Calculated properties

3-atom Pt cluster on bare C54 TiSi2, (001) face, lowest energy found, reactions with the surface allowed
functional: PBEsol
remark: the same calculation in r2SCAN+rVV10 missed its lab check; may include a change of the surface itself; it reacts with the surface, and a lower structure may well be missing; the program warned about an electronic state; the thin slab distorts; the surface is metastable, as it has a lower form
average energy per atom needed to remove all atoms of the cluster from the surface to vacuum as free atoms: 7.37 eV

6-atom Co cluster on α-cristobalite SiO2(101) at 4.9 Cl nm⁻², most favorable adsorption geometry found, cluster unreacted with the surface
functional: r2SCAN+rVV10
remark: this method missed its lab check; rests on an intact structure that is metastable against reacting with the surface
average energy per atom needed to remove all atoms of the cluster from the surface to vacuum as free atoms: 2.55 eV
E_4 + E_2 − EN (adsorbed clusters, N the total number of atoms): 4.21 eV
E_3 + E_3 − EN (adsorbed clusters, N the total number of atoms): 4.56 eV